Computed values

Ni₂Ba₂RbF₉ in R3m by r²SCAN+U shifted to the HSE06 gap → RI (long-wavelength limit) 1.57, high-frequency relative permittivity 2.46, n at 589 nm 1.58, double refraction at long wavelengths 0.002, birefringence (λ = 589 nm) 0.002, Abbe number Vd 79
Pa₂BiAcO₈ in Pmmm by r2SCAN → average Bader volume per Bi atom 16.9 Å3, average Bader volume per Ac atom 19.8 Å3, average Bader volume per Pa atom 15.4 Å3, average Bader volume per O atom 12.9 Å3
Fe₂BP₃O₁₂ in P6₃/m by HSE06 → calculated Eg 4.11 eV
Sc₂CsF₇ in Cmmm by r2SCAN → Vzz(Cs) -10.1 ×10²¹ V/m², Cs quadrupolar asymmetry parameter ηQ 0.91, abs(CQ) for Cs 0.834 MHz, highest pure quadrupole resonance frequency of cesium 0.163 MHz, Vzz(Sc) -2.50 ×10²¹ V/m², Sc quadrupolar asymmetry parameter ηQ 0.04
Al₄Ni₂ZrSc in Amm2 by r2SCAN → Vzz(Sc) -2.59 ×10²¹ V/m², Sc quadrupolar asymmetry parameter ηQ 0.55, abs(CQ) for Sc 13.8 MHz, highest pure quadrupole resonance frequency of scandium 2.86 MHz, Vzz(Zr) -6.93 ×10²¹ V/m², Zr quadrupolar asymmetry parameter ηQ 0.64
Sr2Zn2Al in Immm by r2SCAN → Sr 4d partial density of states at the Fermi level per eV per Sr atom 0.79, Zn 3d partial density of states at the Fermi level per eV per Zn atom 0.008, Al 3p partial density of states at the Fermi level per eV per Al atom 0.47
Sc₄SeS₃ in Pm-3m by r2SCAN → average Bader charge of Sc 1.61 e, average Bader charge of Se -1.57 e, average Bader charge of S -1.62 e
AuSbSe₂ in R-3m by r²SCAN+rVV10 → electron effective mass m* 0.24 m₀
Zn₃(PO₄)₂·8H₂O in C2/m by r²SCAN+rVV10 shifted to the HSE06 gap → RI (long-wavelength limit) 1.61, high-frequency relative permittivity 2.58, n at 589 nm 1.62, double refraction at long wavelengths 0.031, birefringence (λ = 589 nm) 0.031, Abbe number Vd 81
In₂Zn₂Au₄Ca₃ in P-3m1 by r2SCAN → minimum Au–Zn interatomic distance 2.66 Å, minimum Au–In interatomic distance 2.80 Å, minimum Ca–Au interatomic distance 2.99 Å
Ba2PdPt4Ge3 in P-4m2 by r2SCAN → interband ε2 at 0.5 eV 74, interband ε2 at 0.75 eV 35, interband ε2 at 1 eV 28, interband ε2 at 1.25 eV 23, interband ε2 at 1.5 eV 18, interband ε2 at 2 eV 13
Zr3NiPd3As4 in Pm by r2SCAN → minimum Ni–As interatomic distance 2.37 Å, minimum Pd–As interatomic distance 2.48 Å, minimum Zr–As interatomic distance 2.68 Å
AlGa₂In₂ in P4/mbm by r2SCAN → optical absorption per unit volume of a small spherical particle in water between 400 and 700 nm 3.9 μm²/μm³, optical absorption per unit volume of a small spherical particle in water between 700 and 1350 nm 0.97 μm²/μm³
SnLaSi in Cmcm by r2SCAN → bulk modulus K 66 GPa
MgNi2IrC in P4/mmm by r2SCAN → Ni 3d orbital occupancy per atom 8.8, nickel 3d band centre (filled states only, Fermi level at zero) -2.18 eV, Ir 5d orbital occupancy per atom 7.9, iridium 5d band centre (filled states only, Fermi level at zero) -3.62 eV, C 2p orbital occupancy per atom 3.5, carbon 2p band centre (filled states only, Fermi level at zero) -6.29 eV
PuK₂Br₆ in C2/m by HSE06 → calculated direct gap Eg^dir 2.23 eV
CoVTi in Cmcm by r2SCAN → d ln μ/d ln V of the magnetic moment μ 2.26, bulk modulus −V(∂P/∂V) 171 GPa
VMn₂F₆ in P4₂/mnm by r²SCAN+U → average Bader charge of Mn 1.66 e, average Bader charge of V 1.63 e, average Bader charge of F -0.83 e
LaMg4Zn8 in I4/mmm by r2SCAN → stiffness matrix element C11 138 GPa, stiffness matrix element C12 19.6 GPa, stiffness matrix element C13 41.5 GPa, stiffness matrix element C33 140 GPa, stiffness matrix element C44 55.3 GPa, stiffness matrix element C66 35.3 GPa
UCe₃Tl₃S₈ in R-3m by r²SCAN+rVV10 → magnitude of ms(Ce) with SOC 0.97 μB, magnitude of ms(U) with SOC 1.75 μB, net spin magnetisation including spin-orbit coupling 4.85 μB per formula unit
GaIrNiCo in F-43m by r2SCAN → Co magnetic moment 1.74 μB, Ni magnetic moment 0.91 μB, Ir magnetic moment 0.29 μB, Ga magnetic moment -0.04 μB
SnIrSr₂N in P4/mmm by r2SCAN → ħω_p (intraband, unscreened) 4.46 eV, smallest eigenvalue of the unscreened plasma frequency tensor 4.07 eV, lowest volume plasmon energy Ep 7.10 eV, negative of the ratio of the real to the imaginary part of the permittivity at 633 nm 2.0, αs (opaque sample) 36 %, luminous transmittance of a 10 nm thick film 62 %
InYBa in P4/nmm by r2SCAN → In 5p orbital occupancy per atom 3.2, indium 5p band centre (filled states only, Fermi level at zero) -1.09 eV
La₃GeBi in Cmcm by r²SCAN+rVV10 → Vzz(Ge) 5.23 ×10²¹ V/m², Ge quadrupolar asymmetry parameter ηQ 0.08, abs(CQ) for Ge 24.8 MHz, highest pure quadrupole resonance frequency of germanium 4.13 MHz, Vzz(Bi) -18.1 ×10²¹ V/m², Bi quadrupolar asymmetry parameter ηQ 0.42
cadmium tin arsenide in P-4m2 by HSE06 → calculated Eg 0.00 eV; vs measured: CdSnAs2 (chalcopyrite, I-42d): band gap = 0.26 eV
Al₂Ga₄La₃ in C2/m by r2SCAN → modulus of rigidity 55.1 GPa, Young's modulus of elasticity 131 GPa, negative ratio of transverse to axial strain 0.19, ρ_calc 5.66 g/cm3, bulk modulus −V(∂P/∂V) 68.8 GPa, universal anisotropy index A^U 0.15
IrSrNa₂O₄ in I-4m2 by r2SCAN → magnitude of ms(Ir) with SOC 1.10 μB, magnitude of ms(O) with SOC 0.26 μB
In₅IrSr in P4/mmm by r2SCAN → total DOS at the Fermi energy calculated with SOC 0.31 per eV per atom
LiTl3Sb2Se6 in C2/m by r²SCAN+rVV10 → minimum Li–Se interatomic distance 2.77 Å, minimum Sb–Se interatomic distance 2.80 Å, minimum Tl–Se interatomic distance 3.08 Å
CuIr₂Rh₆ in C2/m by r2SCAN → cell volume per atom 13.6 Å3/atom
CuPtO4 in I41md by r2SCAN → magnetization 0.19 T, DOS spin polarization at EF -69 %
Li₂Rb₂P₂S₆ in C2/m by r²SCAN+rVV10 → effective hole mass parallel to b 0.64 m₀, effective mass of holes at an angle of 23° to [10−1] 2.0 m₀, effective mass of holes at an angle of 7° to [101] 4.9 m₀